Calculated properties

Within PBEsol on HSE06 geometries, O_N-V_B in c-BN (charge -1, spin 1/2, about Cs symmetry, nucleus: N with 3 B at 1.51 to 1.52 Å, with the most spin) is found to have a ¹⁴N Fermi contact hyperfine constant of 34.0 MHz, a nitrogen-14 anisotropic hyperfine parameter (A∥ − a)/2 of 23.6 MHz, a CQ(¹⁴N) of 0.69 MHz and a spin density integrated over the atom's Voronoi cell of 0.446 electrons.
Within r²SCAN on HSE06 geometries, Be_Al-Sc_Al in wurtzite AlN (P63mc) (charge +1, spin 1, about C1 symmetry, nucleus: N with 1 Be at 1.71 Å, 2 Al at 1.94 to 1.97 Å and 1 Sc at 2.14 Å, 3.23 Å from the atom with the most spin) (remark: in a test radical the isotropic part was over 25% off the all-electron value) is found to have a ¹⁴N Fermi contact hyperfine constant of 20.2 MHz and a nitrogen-14 anisotropic hyperfine parameter (A∥ − a)/2 of 14.1 MHz.
Within r²SCAN on HSE06 geometries, As_N-Mg_Ga in wurtzite GaN (P63mc) (charge 0, spin 1/2, about C3v symmetry, nucleus: N with 4 Ga at 1.94 to 1.96 Å, 3.32 Å from the atom with the most spin, mean of 3 alike) (remark: in a test radical the isotropic part was over 25% off the all-electron value) is found to have a ¹⁴N Fermi contact hyperfine constant of 6.91 MHz and a nitrogen-14 anisotropic hyperfine parameter (A∥ − a)/2 of 2.60 MHz.
Within HSE06, N_O-Na_Zn in wurtzite ZnO (P63mc) (charge +2, spin 1, about C1 symmetry, nucleus: N with 1 O at 1.25 Å, 2 Zn at 2.08 to 2.10 Å and 1 Na at 2.77 Å, part of the defect and with the most spin) is found to have a ¹⁴N Fermi contact hyperfine constant of 19.3 MHz, a nitrogen-14 anisotropic hyperfine parameter (A∥ − a)/2 of -16.8 MHz, a CQ(¹⁴N) of 1.91 MHz, a ηQ of 0.44, a spin density integrated over the atom's Voronoi cell of 1.163 electrons and a PAW-sphere s spin population of the atom of 0.028 electrons.
Al_Si-B_Si in sinoite (Si2N2O) (charge 0, spin 1, about C1 symmetry, nucleus: N with 1 B at 1.58 Å, 1 Si at 1.77 Å and 1 Al at 1.93 Å, with the most spin) was studied in PBEsol on HSE06 geometries, where its ¹⁴N Fermi contact hyperfine constant equals 8.18 MHz, its nitrogen-14 anisotropic hyperfine parameter (A∥ − a)/2 equals 15.0 MHz, its CQ(¹⁴N) equals 3.19 MHz and its spin density integrated over the atom's Voronoi cell equals 0.658 electrons.
N_O-V_O in cubic Y2O3 (charge +2, spin 1/2, about C1 symmetry, nucleus: N with 4 Y at 2.21 to 2.89 Å, part of the defect and with the most spin) was studied in r²SCAN on HSE06 geometries (remark: in a test radical the isotropic part was over 25% off the all-electron value), where its ¹⁴N Fermi contact hyperfine constant equals 39.0 MHz and its nitrogen-14 anisotropic hyperfine parameter (A∥ − a)/2 equals 36.2 MHz.
N_O-W_In in ZnGaInO4 (P2/m) (Ga and Zn ordered in rows, charge +1, spin 1/2, on the In site with 6 O at a mean 2.19 Å and the O site with 1 Ga and 3 In at a mean 2.15 Å, about Cs symmetry, nucleus: N with 1 W at 1.80 Å, 1 Ga at 2.04 Å and 2 In at 2.37 Å, part of the defect, 1.8 Å from the atom with the most spin) was studied in DD-PBE0 on HSE06 geometries (remark: sensitive to the k-mesh), where its ¹⁴N Fermi contact hyperfine constant equals -3.36 MHz, its nitrogen-14 anisotropic hyperfine parameter (A∥ − a)/2 equals 1.40 MHz, its CQ(¹⁴N) equals -1.97 MHz and its spin density integrated over the atom's Voronoi cell equals -0.035 electrons.